{"formula": "D022 Al3Ti(112) with one adsorbed Cl atom per cell", "case": "surface unit cell of area 110 Å²", "xc": "r2SCAN + Boltzmann transport", "remark": "this method missed its lab check on pure metals", "diffuseness 1 - p of electron scattering (share of drift momentum lost, 0 if specular)": 0.874, "added resistivity times thickness per surface of a thick film (averaged over current directions) [μΩ cm nm]": 22.08, "added resistivity times thickness per surface of a thick film (current along [11-1]) [μΩ cm nm]": 25.97, "added resistivity times thickness per surface of a thick film (current along [1-10]) [μΩ cm nm]": 18.18, "diffuse-scattering cross-section per defect [Å²]": 20.4, "rise in resistivity times thickness over the clean surface's, scaled to one defect per nm² [μΩ cm nm]": 5.15}
{"formula": "fcc Ir(110) slab with one C adsorbate atom per surface supercell", "case": "surface unit cell of area 125 Å²", "xc": "r2SCAN + Boltzmann transport", "remark": "this method missed its lab check", "diffuseness 1 - p of electron scattering (share of drift momentum lost, 0 if specular)": 0.604, "added resistivity times thickness per surface of a thick film (averaged over current directions) [μΩ cm nm]": 4.22, "added resistivity times thickness per surface of a thick film (current along [1-10]) [μΩ cm nm]": 3.31, "added resistivity times thickness per surface of a thick film (current along [001]) [μΩ cm nm]": 5.13, "diffuse-scattering cross-section per defect [Å²]": 15.9, "rise in resistivity times thickness over the clean surface's, scaled to one defect per nm² [μΩ cm nm]": 1.11}
{"formula": "L12 Al3Lu(111) roughened by 0.5 monolayer of its own atoms on random lattice sites", "case": "averaged over 2 configurations, surface cell area 120 Å²", "xc": "r2SCAN + Boltzmann transport", "remark": "this method missed its lab check on pure metals", "diffuseness 1 - p of electron scattering (share of drift momentum lost, 0 if specular)": 0.852, "added resistivity times thickness per surface of a thick film [μΩ cm nm]": 18.70}
{"formula": "hcp Ru(10-10) roughened by 0.5 monolayer of its own atoms on random lattice sites and then with 7.6 O atoms per nm², deposited at random and annealed", "case": "mean of 2 samples, cut with its top layer 0.78 Å above the next, 92 Å² surface cell", "xc": "PBEsol + Boltzmann transport", "remark": "the same calculation in r2SCAN missed its lab check", "diffuseness 1 - p of electron scattering (share of drift momentum lost, 0 if specular)": 0.829, "added resistivity times thickness per surface of a thick film (averaged over current directions) [μΩ cm nm]": 5.62, "added resistivity times thickness per surface of a thick film (current along [1-210]) [μΩ cm nm]": 7.71, "added resistivity times thickness per surface of a thick film (current along [0001]) [μΩ cm nm]": 3.54}
{"formula": "Si-terminated fluorite NiSi2(111) with one adsorbed F atom per cell", "case": "cut with its top layer 0.78 Å above the next (Ni) layer, 151 Å² surface cell", "xc": "LAK + Boltzmann transport", "remark": "the same calculation in r2SCAN missed its lab check on pure metals", "diffuseness 1 - p of electron scattering (share of drift momentum lost, 0 if specular)": 0.544, "added resistivity times thickness per surface of a thick film [μΩ cm nm]": 17.04, "diffuse-scattering cross-section per defect [Å²]": 5.1, "rise in resistivity times thickness over the clean surface's, scaled to one defect per nm² [μΩ cm nm]": 1.59}
{"formula": "Si-terminated C54 TiSi2(010) with one adsorbed O atom per cell", "case": "cut with its top layer 0.72 Å above the next (Ti) layer, 163 Å² surface cell, with a the shortest axis and c the longest", "xc": "LAK + Boltzmann transport", "remark": "the same calculation in r2SCAN missed its lab check on pure metals; the bare face reconstructs in this cell", "diffuseness 1 - p of electron scattering (share of drift momentum lost, 0 if specular)": 0.626, "added resistivity times thickness per surface of a thick film (averaged over current directions) [μΩ cm nm]": 12.12, "added resistivity times thickness per surface of a thick film (current along [100]) [μΩ cm nm]": 9.80, "added resistivity times thickness per surface of a thick film (current along [001]) [μΩ cm nm]": 14.58, "diffuse-scattering cross-section per defect [Å²]": 29.3, "rise in resistivity times thickness over the clean surface's, scaled to one defect per nm² [μΩ cm nm]": 5.68}
{"formula": "Si3N4-capped fcc Cu(110) with a thin, melt-quenched cap", "case": "layer loading 51 atoms per square nanometre, mean of 2 model structures, 108 Å² cell in plane", "xc": "LAK + Boltzmann transport", "remark": "the same calculation in r2SCAN missed its lab check; a learned potential made the layer", "diffuseness 1 - p of electron scattering (share of drift momentum lost, 0 if specular)": 0.730, "added resistivity times thickness per surface of a thick film (averaged over current directions) [μΩ cm nm]": 9.63, "added resistivity times thickness per surface of a thick film (current along [1-10]) [μΩ cm nm]": 9.44, "added resistivity times thickness per surface of a thick film (current along [001]) [μΩ cm nm]": 9.82}
{"formula": "clean, flat (001) facet of P21/m-structured AuAl with Al termination", "case": "cut with its top layer 1.02 Å above the next (Au) layer, primitive surface cell, cell with β = 92°", "xc": "r2SCAN + Boltzmann transport", "remark": "this method missed its lab check on pure metals", "diffuseness 1 - p of electron scattering (share of drift momentum lost, 0 if specular)": 0.757, "added resistivity times thickness per surface of a thick film (averaged over current directions) [μΩ cm nm]": 21.49, "added resistivity times thickness per surface of a thick film (current along [010]) [μΩ cm nm]": 14.74, "added resistivity times thickness per surface of a thick film (current along [100]) [μΩ cm nm]": 28.28, "diffuseness 1 - p of electron scattering (share of drift momentum lost, 0 if specular) (before relaxation)": 0.749, "added resistivity times thickness per surface of a thick film (if it were fully diffuse) [μΩ cm nm]": 28.38}
{"formula": "Ni-terminated MnP-type NiSi(101) with a flat, clean surface", "case": "cut with its top layer 0.21 Å above the next (Si) layer, primitive surface cell", "xc": "PBEsol + Boltzmann transport", "remark": "the same calculation in r2SCAN missed its lab check on pure metals", "diffuseness 1 - p of electron scattering (share of drift momentum lost, 0 if specular)": 0.478, "added resistivity times thickness per surface of a thick film (averaged over current directions) [μΩ cm nm]": 12.72, "added resistivity times thickness per surface of a thick film (current along [010]) [μΩ cm nm]": 10.88, "added resistivity times thickness per surface of a thick film (current along [10-1]) [μΩ cm nm]": 14.56, "diffuseness 1 - p of electron scattering (share of drift momentum lost, 0 if specular) (before relaxation)": 0.518, "added resistivity times thickness per surface of a thick film (if it were fully diffuse) [μΩ cm nm]": 26.63}
{"formula": "bcc W(100) with one surface W vacancy per cell", "case": "surface unit cell of area 161 Å²", "xc": "LAK + Boltzmann transport", "remark": "the same calculation in r2SCAN missed its lab check; the bare face reconstructs in this cell", "diffuseness 1 - p of electron scattering (share of drift momentum lost, 0 if specular)": 0.626, "added resistivity times thickness per surface of a thick film [μΩ cm nm]": 14.36, "diffuse-scattering cross-section per defect [Å²]": 42.4, "rise in resistivity times thickness over the clean surface's, scaled to one defect per nm² [μΩ cm nm]": 9.71}
{"formula": "D019 Al3Y(0001) under a thin melt-quenched SiO2 layer", "case": "layer loading 39 atoms per square nanometre, mean of 2 model structures, 137 Å² cell in plane", "xc": "PBEsol + Boltzmann transport", "remark": "the same calculation in r2SCAN missed its lab check on pure metals; a learned potential made the layer", "diffuseness 1 - p of electron scattering (share of drift momentum lost, 0 if specular)": 0.758, "added resistivity times thickness per surface of a thick film [μΩ cm nm]": 46.18}
{"formula": "Al-terminated C2/m CuAl(001) with one adsorbed N atom per cell", "case": "cut with its top layer 0.22 Å above the next (Al) layer, termination variant 1, 146 Å² surface cell, cell with β = 125°", "xc": "LAK + Boltzmann transport", "remark": "the same calculation in r2SCAN missed its lab check on pure metals; the bare face reconstructs in this cell", "diffuseness 1 - p of electron scattering (share of drift momentum lost, 0 if specular)": 0.732, "added resistivity times thickness per surface of a thick film (averaged over current directions) [μΩ cm nm]": 17.21, "added resistivity times thickness per surface of a thick film (current along [010]) [μΩ cm nm]": 12.29, "added resistivity times thickness per surface of a thick film (current along [100]) [μΩ cm nm]": 22.12, "diffuse-scattering cross-section per defect [Å²]": 23.5, "rise in resistivity times thickness over the clean surface's, scaled to one defect per nm² [μΩ cm nm]": 5.52}
{"formula": "fcc Rh(111) slab with one N adsorbate atom per surface supercell", "case": "surface unit cell of area 100 Å²", "xc": "PBEsol + Boltzmann transport", "remark": "the same calculation in r2SCAN missed its lab check", "diffuseness 1 - p of electron scattering (share of drift momentum lost, 0 if specular)": 0.777, "added resistivity times thickness per surface of a thick film [μΩ cm nm]": 4.06, "diffuse-scattering cross-section per defect [Å²]": 15.5, "rise in resistivity times thickness over the clean surface's, scaled to one defect per nm² [μΩ cm nm]": 0.81}
{"formula": "RhSi(100)-Si (MnP prototype), flat clean surface", "case": "surface termination: first layer 1.01 Å above second layer ((Rh)), primitive in-plane cell", "xc": "LAK + Boltzmann transport", "remark": "the same calculation in r2SCAN missed its lab check on pure metals", "diffuseness 1 - p of electron scattering (share of drift momentum lost, 0 if specular)": 0.273, "added resistivity times thickness per surface of a thick film (averaged over current directions) [μΩ cm nm]": 6.66, "added resistivity times thickness per surface of a thick film (current along [010]) [μΩ cm nm]": 3.08, "added resistivity times thickness per surface of a thick film (current along [001]) [μΩ cm nm]": 10.27, "diffuseness 1 - p of electron scattering (share of drift momentum lost, 0 if specular) (before relaxation)": 0.186, "added resistivity times thickness per surface of a thick film (if it were fully diffuse) [μΩ cm nm]": 24.41}
{"formula": "CsCl-type NiAl(110) roughened by a compact island of about half a monolayer of its own atoms", "case": "surface unit cell of area 93 Å²", "xc": "PBEsol + Boltzmann transport", "remark": "the same calculation in r2SCAN missed its lab check on pure metals", "diffuseness 1 - p of electron scattering (share of drift momentum lost, 0 if specular)": 0.754, "added resistivity times thickness per surface of a thick film (averaged over current directions) [μΩ cm nm]": 10.37, "added resistivity times thickness per surface of a thick film (current along [001]) [μΩ cm nm]": 8.30, "added resistivity times thickness per surface of a thick film (current along [1-10]) [μΩ cm nm]": 12.45}
{"formula": "Si-terminated fluorite NiSi2(111) under a thin melt-quenched SiO2 layer", "case": "coverage 40 atoms/nm², average of 2 configurations, as-cut spacing of 0.78 Å between the top substrate layer and the next (Ni) layer, 151 Å² surface cell", "xc": "LAK + Boltzmann transport", "remark": "the same calculation in r2SCAN missed its lab check on pure metals; a learned potential made the layer", "diffuseness 1 - p of electron scattering (share of drift momentum lost, 0 if specular)": 0.723, "added resistivity times thickness per surface of a thick film [μΩ cm nm]": 22.64}
{"formula": "Pnma Rh2Si(010) with one adsorbed C atom per cell", "case": "surface unit cell of area 80 Å²", "xc": "LAK + Boltzmann transport", "remark": "the same calculation in r2SCAN missed its lab check on pure metals; a wider cell would probably scatter more", "diffuseness 1 - p of electron scattering (share of drift momentum lost, 0 if specular)": 0.628, "added resistivity times thickness per surface of a thick film (averaged over current directions) [μΩ cm nm]": 15.05, "added resistivity times thickness per surface of a thick film (current along [100]) [μΩ cm nm]": 19.89, "added resistivity times thickness per surface of a thick film (current along [001]) [μΩ cm nm]": 10.21, "diffuse-scattering cross-section per defect [Å²]": 13.6, "rise in resistivity times thickness over the clean surface's, scaled to one defect per nm² [μΩ cm nm]": 3.25}
{"formula": "fcc Cu(100) roughened by a half-monolayer strip of its own atoms between two straight steps", "case": "inter-step distance around 12.6 Å, slab cross-section 64 Å²", "xc": "LAK + Boltzmann transport", "remark": "the same calculation in r2SCAN missed its lab check", "diffuseness 1 - p of electron scattering (share of drift momentum lost, 0 if specular)": 0.269, "added resistivity times thickness per surface of a thick film (averaged over current directions) [μΩ cm nm]": 3.07, "added resistivity times thickness per surface of a thick film (current along [011], parallel to the steps) [μΩ cm nm]": 1.39, "added resistivity times thickness per surface of a thick film (current along [01-1], across the steps) [μΩ cm nm]": 4.74}
{"formula": "Mo/Si-terminated A15 Mo3Si(100) roughened by a half-monolayer strip of its own atoms between two straight steps", "case": "steps about 14.7 Å apart, 143 Å² surface cell", "xc": "r2SCAN + Boltzmann transport", "remark": "this method missed its lab check on pure metals", "diffuseness 1 - p of electron scattering (share of drift momentum lost, 0 if specular)": 0.509, "added resistivity times thickness per surface of a thick film (averaged over current directions) [μΩ cm nm]": 10.15, "added resistivity times thickness per surface of a thick film (current along [010], parallel to the steps) [μΩ cm nm]": 4.03, "added resistivity times thickness per surface of a thick film (current along [001], across the steps) [μΩ cm nm]": 16.15}
{"formula": "fluorite-structured AuAl2(110) with one nitrogen adatom in each surface cell", "case": "surface unit cell of area 153 Å²", "xc": "r2SCAN + Boltzmann transport", "remark": "this method missed its lab check on pure metals; the bare face reconstructs in this cell; includes a change of the whole surface's reconstruction", "diffuseness 1 - p of electron scattering (share of drift momentum lost, 0 if specular)": 0.654, "added resistivity times thickness per surface of a thick film (averaged over current directions) [μΩ cm nm]": 11.61, "added resistivity times thickness per surface of a thick film (current along [1-10]) [μΩ cm nm]": 12.28, "added resistivity times thickness per surface of a thick film (current along [001]) [μΩ cm nm]": 10.96, "diffuse-scattering cross-section per defect [Å²]": 56.6, "rise in resistivity times thickness over the clean surface's, scaled to one defect per nm² [μΩ cm nm]": 10.06}
{"formula": "bcc Mo(100) under a thin melt-quenched Al2O3 layer", "case": "layer of 50 atoms per nm², mean of 2 samples, 159 Å² surface cell", "xc": "r2SCAN + Boltzmann transport", "remark": "this method missed its lab check; a learned potential made the layer; the bare face reconstructs in this cell", "diffuseness 1 - p of electron scattering (share of drift momentum lost, 0 if specular)": 0.843, "added resistivity times thickness per surface of a thick film [μΩ cm nm]": 10.79}
{"formula": "Pmmn Cu3Al(100) with one adsorbed N atom per cell", "case": "92 Å² surface cell, with the a axis shorter than b", "xc": "PBEsol + Boltzmann transport", "remark": "the same calculation in r2SCAN missed its lab check on pure metals", "diffuseness 1 - p of electron scattering (share of drift momentum lost, 0 if specular)": 0.544, "added resistivity times thickness per surface of a thick film (averaged over current directions) [μΩ cm nm]": 8.78, "added resistivity times thickness per surface of a thick film (current along [001]) [μΩ cm nm]": 8.09, "added resistivity times thickness per surface of a thick film (current along [010]) [μΩ cm nm]": 9.47, "diffuse-scattering cross-section per defect [Å²]": 40.9, "rise in resistivity times thickness over the clean surface's, scaled to one defect per nm² [μΩ cm nm]": 6.59}
{"formula": "Al-terminated θ-CuAl2(100) under a thin melt-quenched TiN layer", "case": "layer of 43 atoms per nm², mean of 2 samples, cut with its top layer 1.09 Å above the next (Al) layer, 115 Å² surface cell", "xc": "LAK + Boltzmann transport", "remark": "the same calculation in r2SCAN missed its lab check on pure metals; a learned potential made the layer; the bare face reconstructs in this cell; so thin a layer can crystallize, which makes the result depend on the cell", "diffuseness 1 - p of electron scattering (share of drift momentum lost, 0 if specular)": 0.830, "added resistivity times thickness per surface of a thick film (averaged over current directions) [μΩ cm nm]": 12.34, "added resistivity times thickness per surface of a thick film (current along [001]) [μΩ cm nm]": 10.87, "added resistivity times thickness per surface of a thick film (current along [010]) [μΩ cm nm]": 13.80}
{"formula": "L12 Al3Li(111) roughened by a half-monolayer strip of its own atoms between two straight steps", "case": "inter-step distance around 14.7 Å, slab cross-section 166 Å²", "xc": "LAK + Boltzmann transport", "remark": "the same calculation in r2SCAN missed its lab check on pure metals", "diffuseness 1 - p of electron scattering (share of drift momentum lost, 0 if specular)": 0.765, "added resistivity times thickness per surface of a thick film (averaged over current directions) [μΩ cm nm]": 11.28, "added resistivity times thickness per surface of a thick film (current along [10-1], parallel to the steps) [μΩ cm nm]": 10.59, "added resistivity times thickness per surface of a thick film (current along [1-21], across the steps) [μΩ cm nm]": 11.96}